adsorbed NH3 on Si-terminated TaSi2(10-12); rev-vdW-DF2 (remark: this method missed its lab check on binding energies); ΔG_ads (harmonic approximation, 200 °C, 10 Pa): 0.31 eV; ΔG_ads (harmonic approximation, 300 °C, 10 Pa): 0.54 eV; ΔG_ads (harmonic approximation, 400 °C, 10 Pa): 0.77 eV
adsorbed SiH3Cl on Ni/Si-terminated NiSi(111); rev-vdW-DF2 (remark: this method missed its lab check on binding energies); ΔG_ads (harmonic approximation, 200 °C, 10 Pa): 0.72 eV; ΔG_ads (harmonic approximation, 300 °C, 10 Pa): 0.93 eV; ΔG_ads (harmonic approximation, 400 °C, 10 Pa): 1.13 eV
MoF3 adsorbed on the Mo (111) facet; rev-vdW-DF2 (remark: this method missed its lab check on binding energies); ΔG_ads (harmonic approximation, 200 °C, 10 Pa): -4.73 eV; ΔG_ads (harmonic approximation, 300 °C, 10 Pa): -4.45 eV; ΔG_ads (harmonic approximation, 400 °C, 10 Pa): -4.17 eV
AlH3(N(CH3)3) adsorbed on Al/Ni-terminated NiAl(110); r²SCAN+rVV10//rev-vdW-DF2 (remark: the same calculation in rev-vdW-DF2 missed its lab check on binding energies); ΔG_ads (harmonic approximation, 200 °C, 10 Pa): -1.04 eV; ΔG_ads (harmonic approximation, 300 °C, 10 Pa): -0.78 eV; ΔG_ads (harmonic approximation, 400 °C, 10 Pa): -0.52 eV
Al(N(CH3)2)Cl2 adsorbed on Al/Sc-terminated Al3Sc(111); rev-vdW-DF2 (remark: this method missed its lab check on binding energies); ΔG_ads (harmonic approximation, 200 °C, 10 Pa): -0.62 eV; ΔG_ads (harmonic approximation, 300 °C, 10 Pa): -0.33 eV; ΔG_ads (harmonic approximation, 400 °C, 10 Pa): -0.05 eV
Al(N(CH3)2)2Br on Al-terminated Al3Ti(110); r²SCAN+rVV10//rev-vdW-DF2 (remark: the same calculation in rev-vdW-DF2 missed its lab check on binding energies); ΔG_ads (harmonic approximation, 200 °C, 10 Pa): -1.45 eV; ΔG_ads (harmonic approximation, 300 °C, 10 Pa): -1.12 eV; ΔG_ads (harmonic approximation, 400 °C, 10 Pa): -0.81 eV
CH3NCH2 on the silicon-terminated IrSi(011) surface, Miller index referred to axes b < a < c; RPBE//rev-vdW-DF2 (remark: the same calculation in rev-vdW-DF2 missed its lab check on binding energies); ΔG_ads (harmonic approximation, 200 °C, 10 Pa): 0.48 eV; ΔG_ads (harmonic approximation, 300 °C, 10 Pa): 0.74 eV; ΔG_ads (harmonic approximation, 400 °C, 10 Pa): 1.01 eV
CH3C(CH2)CH3 adsorbed on the W (110) facet; RPBE//rev-vdW-DF2 (remark: the same calculation in rev-vdW-DF2 missed its lab check on binding energies); ΔG_ads (harmonic approximation, 200 °C, 10 Pa): 0.77 eV; ΔG_ads (harmonic approximation, 300 °C, 10 Pa): 1.05 eV; ΔG_ads (harmonic approximation, 400 °C, 10 Pa): 1.32 eV
MoF3 adsorbed on Si-terminated Mo3Si(110); r²SCAN+rVV10//rev-vdW-DF2 (remark: the same calculation in rev-vdW-DF2 missed its lab check on binding energies); ΔG_ads (harmonic approximation, 200 °C, 10 Pa): -2.22 eV; ΔG_ads (harmonic approximation, 300 °C, 10 Pa): -1.94 eV; ΔG_ads (harmonic approximation, 400 °C, 10 Pa): -1.66 eV
Zn(C2H5)F adsorbed on the Rh (111) facet; optB88-vdW//rev-vdW-DF2 (remark: the same calculation in rev-vdW-DF2 missed its lab check on binding energies; some starts fell apart, so it may be short-lived); ΔG_ads (harmonic approximation, 200 °C, 10 Pa): -0.19 eV; ΔG_ads (harmonic approximation, 300 °C, 10 Pa): 0.05 eV; ΔG_ads (harmonic approximation, 400 °C, 10 Pa): 0.28 eV
CH3CCH on the γ-TiAl(110) surface terminated by Al; RPBE//rev-vdW-DF2 (remark: the same calculation in rev-vdW-DF2 missed its lab check on binding energies); ΔG_ads (harmonic approximation, 200 °C, 10 Pa): -0.21 eV; ΔG_ads (harmonic approximation, 300 °C, 10 Pa): 0.06 eV; ΔG_ads (harmonic approximation, 400 °C, 10 Pa): 0.32 eV
HCOOH adsorbed on the Ru (10-11) facet; r²SCAN+rVV10//rev-vdW-DF2 (remark: the same calculation in rev-vdW-DF2 missed its lab check on binding energies); ΔG_ads (harmonic approximation, 200 °C, 10 Pa): -0.02 eV; ΔG_ads (harmonic approximation, 300 °C, 10 Pa): 0.25 eV; ΔG_ads (harmonic approximation, 400 °C, 10 Pa): 0.53 eV
Al(CH2CHCH2)(C2H5)2 adsorbed on Al/Rh-terminated RhAl(110); rev-vdW-DF2 (remark: this method missed its lab check on binding energies); ΔG_ads (harmonic approximation, 200 °C, 10 Pa): -0.83 eV; ΔG_ads (harmonic approximation, 300 °C, 10 Pa): -0.51 eV; ΔG_ads (harmonic approximation, 400 °C, 10 Pa): -0.19 eV
CH3Cl/t-MoSi2(112) (Si-terminated); r²SCAN+rVV10//rev-vdW-DF2 (remark: the same calculation in rev-vdW-DF2 missed its lab check on binding energies); ΔG_ads (harmonic approximation, 200 °C, 10 Pa): 0.62 eV; ΔG_ads (harmonic approximation, 300 °C, 10 Pa): 0.82 eV; ΔG_ads (harmonic approximation, 400 °C, 10 Pa): 1.01 eV
adsorbed PF3 on Al/Ir-terminated IrAl(110); optB88-vdW//rev-vdW-DF2 (remark: the same calculation in rev-vdW-DF2 missed its lab check on binding energies); ΔG_ads (harmonic approximation, 200 °C, 10 Pa): -0.63 eV; ΔG_ads (harmonic approximation, 300 °C, 10 Pa): -0.38 eV; ΔG_ads (harmonic approximation, 400 °C, 10 Pa): -0.13 eV
IrF4 adsorbed on the Ir (111) facet; rev-vdW-DF2 (remark: this method missed its lab check on binding energies); ΔG_ads (harmonic approximation, 200 °C, 10 Pa): -1.37 eV; ΔG_ads (harmonic approximation, 300 °C, 10 Pa): -1.10 eV; ΔG_ads (harmonic approximation, 400 °C, 10 Pa): -0.84 eV